Computed values

the reaction Al(CH2CHCH2)(C2H5)2* → Al(C2H5)2* + CH2CHCH2* on Al-terminated NiAl(100) / rev-vdW-DF2 (remark: this method puts whole depositions too far uphill) / ΔE_rxn (species adsorbed separately): -0.63 eV